Calculated properties

MnFe₂CoPt₂ (P2/m) by PBE (remark: doubtful) => density of states within about 0.2 eV of the Fermi level 0.897 states/eV per atom, largest spin moment on one atom 3.471 μB
FeNiAsCl (Pmm2) by rev-vdW-DF2 (remark: not the ground state) => density of states within about 0.2 eV of the Fermi level 0.973 states/eV per atom, mean Fermi velocity 1.617 10⁵ m/s, spin polarisation near the Fermi level -40.12 %, largest spin moment on one atom 2.428 μB
La₂Au₄AgGa (R-3m) by r²SCAN => density of states within about 0.2 eV of the Fermi level 0.471 states/eV per atom
NbWNiSi₆ (I4mm), using the NbWMoSi₆ cell parameters by PBE => density of states within about 0.2 eV of the Fermi level 0.283 states/eV per atom